Simulation summary

Calculations on TiMnRhGe [F-43m] with DFT (r2SCAN) yield a mean electron effective mass of 3.03 m_e.
Calculations on SrO [Pm-3m] (at 5 GPa) with DFT (LDA) yield a mean electron effective mass of 0.46 m_e. Experiment gives SrO (Fm-3m) at ambient pressure an electron mass of 0.77 m_e (polaron, Hall mobility).
With hybrid DFT (HSE06), we obtain for Pb2ScBiO6 [R-3] (+1.5% uniaxial strain along [0001]) a mean electron effective mass of 0.54 m_e.
With MS2, we obtain for NaCaSb [F-43m] a mean electron effective mass of 0.52 m_e.
Calculations on hexagonal diamond Si [P63/mmc] (+0.75% shear strain between [11-20] and [0001]) with GFN1-xTB (tight binding) (remark: doubtful) yield a mean electron effective mass of 0.34 m_e. In experiments on unstrained Si (phase not stated), the electron mass is 0.19 m_e (light electrons (smaller of two masses)).
Calculations on C14H10N4O4 [P-1] (-2.4% axial strain along [100] at fixed cross-section) with DFT (LDA) yield a mean electron effective mass of 3.32 m_e.
Calculations on Cd3ZnS4 [P-43m] with MS-PBEl yield a mean electron effective mass of 0.16 m_e.
With HSE12s, we obtain for Cs2ScI5 [P4/mmm] (remark: doubtful) a mean electron effective mass of 2.21 m_e.
Calculations on Ba2SrSn2O7 [I4/mmm] (under 10 GPa pressure) with hybrid DFT (HSE06) yield a mean electron effective mass of 0.37 m_e.
With r²SCAN+D3(BJ), we obtain for Ag2SnCl6 [R-3] a mean electron effective mass of 0.63 m_e.
With TM, we obtain for SnBr2O3S2 [P3121] a mean electron effective mass of 1.33 m_e.
With DFT (LDA), we obtain for CsK2TlCl4 [P2/m] (+1% biaxial strain in the (010) plane) a mean electron effective mass of 0.63 m_e.
Calculations on RuFeP4 [P2/m] with WC (remark: doubtful: the gap is so narrow that the bands may be inverted) yield a mean electron effective mass of 1.18 m_e.
Calculations on C9H5N [P-1] with HSE06+D3(BJ) (remark: doubtful) yield a mean electron effective mass of 1.86 m_e.
Calculations on In5AlP4As2 [P3m1] with DFT (PBEsol) (remark: doubtful: the gap is so narrow that the bands may be inverted) yield a mean electron effective mass of 0.03 m_e.
Calculations on C12H10Cl2ZnN2O4 [P-1] (+3% [100] uniaxial strain) with rVV10 (remark: doubtful) yield a mean electron effective mass of 3.39 m_e.
With DFT (r2SCAN), we obtain for TiSi2O6 [C2] (shear strain of +5.4% between the [001] and [010] directions) (remark: doubtful) a mean electron effective mass of 6.88 m_e.
With HSEsol, we obtain for fcc Ar (remark: doubtful: the result may owe much to the strain of another method's geometry) a mean electron effective mass of 0.61 m_e. When it is measured, the electron mass is 0.45 m_e (solid, from Wannier series of CH3I impurity, impurity exciton spectra).
With TPSS, we obtain for Ga4AlSb5 [Cm] (remark: doubtful: the gap is so narrow that the bands may be inverted) a mean electron effective mass of 0.02 m_e.
Calculations on In3Al2PSb4 [C2] with SCAN yield a mean electron effective mass of 0.05 m_e.
With MS1, we obtain for Pb2HfZrO6 [Fm-3m] (same cell size and shape as Pb2HfTiO6) a mean electron effective mass of 0.26 m_e.
With r²SCAN+rVV10, we obtain for NiPtO4 [P-3m1] (-3% axial strain along [0001] at fixed cross-section) a mean electron effective mass of 1.19 m_e.
Calculations on NaAlSiO4 [I-4] with DFT (PBEsol) yield a mean electron effective mass of 0.48 m_e.
With hybrid DFT (HSE06), we obtain for K2TaNbO6 [Cm] a mean electron effective mass of 0.58 m_e.
With r²SCAN+D3(BJ), we obtain for C13H10N4Te5 [C2] ((010) in-plane biaxial strain of +0.75%) (remark: doubtful) a mean electron effective mass of 4.40 m_e.
With hybrid DFT (HSE06), we obtain for CdHg2Zn2Se5 [R3m] a mean electron effective mass of 0.07 m_e.
With r²SCAN+D3(BJ)-ATM, we obtain for CH7P7O4 [Pc] a mean electron effective mass of 2.55 m_e.
With PBEsol+D3(BJ), we obtain for C10H6Te2 [P-1] (under 0.5 GPa pressure) a mean electron effective mass of 1.68 m_e.
With SG4, we obtain for 36H-SiC [P3m1] ((0001) in-plane biaxial strain of -0.75%) a mean electron effective mass of 0.50 m_e. Experimentally, unstrained SiC (alpha, wurtzite, P63mc) has an electron mass of 0.6 m_e (300 K).
With hybrid DFT (HSE06), we obtain for LiCd2GaTe4 [I-4] a mean electron effective mass of 0.15 m_e.
With optB88-vdW, we obtain for Na6H4ClF [C2/m] a mean electron effective mass of 0.49 m_e.
Calculations on Ti6Ga2Se [Fm-3m] with optB86b-vdW (remark: doubtful: the gap is so narrow that the bands may be inverted) yield a mean electron effective mass of 1.11 m_e.